AgCu (space group R-3m) (on the lattice of PtCu) was studied in DFT (r2SCAN), where its resistivity from phonons at 300 K (in the basal plane) equals 2.009 μΩ cm, its resistivity from phonons at 300 K (along c) equals 2.336 μΩ cm, its electron-phonon coupling constant λ equals 0.161 and its electrons' mean free path at 300 K equals 37.20 nm.